Computed values

chalcopyrite MgSiP2, -2.25% axial strain in the [001] direction by DFT-r2SCAN => energy relative to the unstrained cell 1.332 meV/atom, uniaxial stress, positive in tension -0.864 GPa
WPtGe [No. 129] by DFT-r2SCAN (remark: doubtful) => Drude plasma energy (along c) 2.499 eV
Zr2CuGe [No. 123], at the lattice parameters of Ti2CuGe by MACE-MPA-0 (machine-learned potential) (remark: without LO-TO splitting) => highest zone-center phonon 323 cm-1
Mg2Si [Fm-3m], +3% biaxial strain in the (110) plane, other dimensions held by rSCAN => energy relative to the unstrained cell 16.57 meV/atom, mean in-plane stress, positive in tension 3.927 GPa
LiIn2AsTe2 [No. 119] by DFT-HSE06 => volume 31.3 Å³/atom
ZrTaNb2N4 [No. 156] by DFT-r2SCAN => density of states within about 0.2 eV of the Fermi level 0.220 states/eV per atom
Cu2InN [No. 166] by DFT-PBEsol => lowest optical phonon at the zone centre (negative if imaginary) 67.36 cm⁻¹
NaAgCdGeSe4 [No. 82] by PET-MAD-S 1.6 (machine-learned potential) => shear modulus (Hill average) 8.95 GPa, Young's modulus (Hill average) 24.85 GPa, elastic constant C11 55.68 GPa, elastic constant C12 34.08 GPa, elastic constant C13 34.11 GPa, elastic constant C33 35.06 GPa
Ti3AlN2 MAX phase by TM (remark: doubtful: it includes the strain energy of another functional's geometry) => formation energy -1.44 eV/atom
IrPdO4 [Cmmm], +0.75% biaxial strain in the (001) plane by DFT-PBEsol => volume 10.8 Å³/atom
CaCu2Zn3 [P6/mmm] by vdW-DF2 => density of states within about 0.2 eV of the Fermi level 0.450 states/eV per atom
RbBrF2 [R-3m] by vdW-DF-cx => volume 26.0 Å³/atom
Ti3Pd5 [No. 123], (110) in-plane biaxial strain of -0.8% by HSE12s => volume 15.1 Å³/atom
Li2MgBr4 [No. 65], under +2.25% shear between [100] and [001] by DFT-PBEsol => lowest optical phonon at the zone centre (negative if imaginary) 68.94 cm⁻¹
SnGeTe2 [Pm] by DFT-PBEsol => highest zone-centre vibration of the computed cell 121.1 cm⁻¹, energy of mixing from GeTe and SnTe in the R3m structure 25.27 meV/atom
Zn2Hg2SeS3 [No. 1] by DFT-r2SCAN => formation energy -0.50 eV/atom
Ca2GeO4 [No. 70] by PBEsol+D3(BJ) => calculated band gap 3.61 eV
LiFeSn2O6 [No. 146] by r²SCAN+rVV10 (remark: not the ground state) => magnetic moment 0.50 μB/atom
AuAlO2 [No. 33] by DFT-HSE06 => lowest optical phonon at the zone centre (negative if imaginary) 51.61 cm⁻¹
Cu2CdI4 [No. 121] by DFT-r2SCAN => hole mass (harmonic mean over directions) 0.714 m_e
Ta4V2C3 [P3m1] by PET-OMAD-S (machine-learned potential) => formation energy -0.58 eV/atom
Au2Al2Se3Te [C2] by DFT-r2SCAN (remark: without LO-TO splitting) => highest zone-center phonon 365 cm-1
Hf2TiPt9 [No. 164], (0001) in-plane biaxial strain of -0.75% by DFT-r2SCAN => volume 15.6 Å³/atom
AgTe2 [No. 15] by sX-LDA => calculated band gap 0.00 eV
Mn2CoGa [No. 216] by DFT-HSE06 (remark: doubtful: the run may have ended in a false, metastable or unconverged electronic or spin state) => density of states within about 0.2 eV of the Fermi level 0.517 states/eV per atom, spin polarisation near the Fermi level -55.57 %, largest spin moment on one atom 4.262 μB
CoAu5 [No. 65] by BLYP (remark: not the ground state) => density of states within about 0.2 eV of the Fermi level 0.537 states/eV per atom, spin polarisation near the Fermi level -49.03 %, largest spin moment on one atom 1.794 μB
KLaTi2O6 [No. 12], +1% axial strain in the [010] direction by DFT-HSE06 => calculated band gap 5.16 eV
Cd2Sc3InO8 [No. 166], (0001) in-plane biaxial strain of -1.2% by r²SCAN+D3(BJ) => volume 12.9 Å³/atom
CrNi [No. 123] by DFT (LDA) => density of states within about 0.2 eV of the Fermi level 1.252 states/eV per atom, mean Fermi velocity 2.732 10⁵ m/s
HfZr3W4N4 [No. 107] by DFT-HSE06 => formation energy -1.16 eV/atom
L12 TiRh3, +1.5% axial strain in the [111] direction by DFT-PBEsol => density of states within about 0.2 eV of the Fermi level 0.921 states/eV per atom, mean Fermi velocity 4.049 10⁵ m/s, energy relative to the unstrained cell 4.343 meV/atom, uniaxial stress, positive in tension 6.626 GPa
Hf6TaNbAl4 [No. 12] by r²SCAN-L => density of states within about 0.4 eV of the Fermi level 0.787 states/eV per atom